Simulation summary

crystal; space group; system; functional; remark; result
reaction Cu(P(CH3)3)(acac)* → Cu(P(CH3)3)* + acac* on Al-terminated θ-CuAl2(001) precovered with 21.9 Cu per nm²; -; 1.83 nm² cell, acac: acetylacetonate; optB88-vdW//rev-vdW-DF2; "the same calculation in rev-vdW-DF2 missed its lab check on clean surfaces' barriers; the saddle has no imaginary mode on a rigid slab; the surface itself rearranges; counts from the reactant's rearranged layer; the layer is metastable"; apparent activation barrier, referenced to the gas-phase reactant -2.55 eV
indium gallium oxide (amorphous, 1 In per 5 Ga); -; O atom (bonded to 3 Ga at 1.85 to 2.04 Å), defect-free quenched configuration #5; r2SCAN with semicore states; "such values missed their lab check; a learned potential made the glass"; nuclear quadrupole coupling constant C_Q of ¹⁷O 5.69 MHz
Ta48C12N40 in amorphous form; -; generated by melt quenching; DFT (PBEsol); "some light atoms bonded to each other; a learned potential made the glass"; g(E_F) 0.32 states/(eV atom)
a-InGaZnO4 (low density, 5.24 g/cc); -; "O atom (of a hydroxyl; neighbours Zn at 2.00 Å (which has 4 O), Zn at 2.06 Å (4 O), Zn at 2.11 Å (4 O); H at 0.987 Å; 0.99 Å from the defect) at interstitial H (charge +1; as a hydroxyl; nearest metals Zn at 2.4 Å, Zn at 2.4 Å, Zn at 2.7 Å, In at 2.8 Å and Ga at 2.9 Å), 1 eV line broadening, absolute energy scale set by the measured peak of ZnO"; r2SCAN with half a core hole; "such values missed their lab check; a learned potential made the glass; includes a lasting rearrangement of the glass"; "O K-edge XANES onset energy at σ = 0.25 Mb 533.89 eV; O K-edge XAS centroid (528–548 eV) 540.23 eV; position of the only O K-edge absorption peak 540.7 eV"
amorphous In3GaZn2O8 with an amorphous Al2O3 overlayer; -; "O vacancy (charge 0; 0.4 Å into the amorphous Al2O3 from the interface; nearest its centre are Zn at 1.7 Å, Al at 1.8 Å and Zn at 1.8 Å) in a stack"; PBEsol on HSE06 geometries; "atoms' shifts narrowly missed their lab check; one small model of the interface"; "initial-state O 1s XPS shift produced by the defect at a single atomic site 3.1 Å from its center 0.22 eV; initial-state O 1s XPS shift produced by the defect at a single atomic site 3.2 Å from its center -0.06 eV; initial-state Al 2p XPS shift produced by the defect at a single atomic site 3.2 Å from its center 0.06 eV; initial-state O 1s XPS shift produced by the defect at a single atomic site 3.3 Å from its center 0.10 eV; initial-state In 3d XPS shift produced by the defect at a single atomic site 3.4 Å from its center 0.08 eV"
bare (-111) surface of monoclinic HfO2; -; reaction GaMe3 → GaMe2* + Me* (dissociative adsorption), 1.31 nm² supercell; RPBE//r2SCAN+rVV10; "r2SCAN+rVV10 missed its lab check on barriers; the saddle may be that of another motion"; "E_act (adsorbed reactants → TS) 0.24 eV; relative energy of the TS (separated reactants = 0) 0.18 eV; backward energy barrier -0.02 eV"
clean Nb(110); -; ordered monolayer of the thiol C10H5F17S (R-SH → RS* + ½ H2, R = 1H,1H,2H,2H-perfluorodecyl), molecular coverage 3.26 nm⁻², 1 per periodic cell; rev-vdW-DF2; "this kind of calculation missed its lab check; such changes were mostly too negative"; work function shift ΔΦ on coating 0.11 eV
indium zinc oxide (amorphous, 1 In per 2 Zn); -; hydroxyl's O at interstitial H (charge +1); r2SCAN ΔSCF; "a learned potential made the glass; without the cell's charged background, about 0.2 eV higher per unit of positive charge; some sites aren't minima in HSE06; some sites include a lasting rearrangement of the glass"; O 1s XPS binding-energy shift from the element's average in the defect-free film (mean over the 6 sites 3-fold coordinated by Zn) 1.56 eV
densified glassy SiO2; -; reaction Si-O + H2 → Si-H + H-O of one molecule with one Si-O bond, one representative site, d(Si–O) = 1.62 Å, ∠Si–O–Si = 137°, attacked Si bound to 4 O, leaving O to 2 Si; r2SCAN+rVV10; the glass is a bond-switching model; "change in zero-point energy on forming the prereaction complex from the gas-phase molecule and the empty glass 0.14 eV; ΔZPE‡ relative to the separated gas molecule and glass host 0.14 eV; zero-point energy correction to the reaction energy (relative to the free gas and the empty glass) 0.25 eV"
Nd-doped antipolar orthorhombic Pbca HfO2 with 6.25% Nd on the cation sites and 1.56% charge-compensating O vacancies on the O sites; -; film constrained in plane to the (111) net of the polar phase, biaxially strained by +2%, own lowest-energy orientation, alloy modeled by one Hf30Nd2O63 SQS; HSE06 on r2SCAN+rVV10 geometries; "not checked against measurements; 4f levels left out"; theoretical band gap E_g (counting any defect levels) 5.86 eV
amorphous In-Ga-Zn oxide (In:Ga:Zn = 1:3:2); -; Ga atom (bonded to 4 O at 1.81 to 1.88 Å) (the 3rd highest in coupling of 3 such), defect-free, quenched sample 6; r2SCAN with semicore states; "such values missed their lab check; a learned potential made the glass"; gallium-71 quadrupolar coupling C_Q 12.5 MHz
nickel; Fm-3m; one bromine atom captured by a single vacancy, ferromagnetic state; PBEsol on rescaled RPBE geometries; "not checked against measurements; the small cell strains the interstitial, raising its energy"; "log10 of the vacancy-to-host-atom ratio at which half of the bromine is trapped at 100 °C -75.6; log10 of the vacancy-to-host-atom ratio at which half of the bromine is trapped at 400 °C -42.1; log10 of the vacancy-to-host-atom ratio at which half of the bromine is trapped at 800 °C -26.5"
cleavage of the Ge–O bond in Ge(OH)3-OH by aqueous HF; -; 3 additional explicit water molecules, 1 M etchant, associative mechanism; ωB97M-V/SMD//B3LYP-D4; this method missed its lab check; "complexation free energy at 25 °C (reactant complex minus separated reactants) 17.4 kJ mol⁻¹; ΔG of the second intermediate vs. separated reactants (adduct, 25 °C) 1.1 kJ mol⁻¹; ΔG of the product complex vs. separated reactants (25 °C) 8.4 kJ mol⁻¹"
InAl3As4; P-43m; point defect Cr_Al, atomically ordered alloy; r2SCAN with HSE06 band edges; this method missed its lab check; highest stable charge state 1 e
Pt(111)-(2×2)-O (θ = 1/4, fcc sites); -; "surface Pt atom (bonded to 9 Pt, and to C of the adsorbate; 1.0 Å below the adsorbate-free surface's top heavy atom) beside the adsorbed product of the step RuCp2 → C10H9Ru* + H* (RuCp2 dissociates at a C-H bond of a ring), surface coverage 0.94 nm⁻²"; r2SCAN+rVV10; "the program warned about the relaxation's electronic state; the product may have lower forms"; "shortest Pt–Pt bond length 2.75 Å; maximum Pt–Pt bond length 2.91 Å; Pt–C bond length to the adsorbate 1.95 Å"
substitutional N on the O site in amorphous In-Ga-O (In:Ga = 1:2); -; O site, d(Ga–O) = 1.94, 1.97 Å and d(In–O) = 2.19 Å in the defect-free cell; DD-PBE0; "a learned potential made the glass; not checked against measurements, and a related check on crystals missed; one site in one model"; reaction energy E_r for occupying the vacant O site from ½N2 (charge state going from +2 to -1, electron chemical potential at the CBM, negative if downhill) 0.14 eV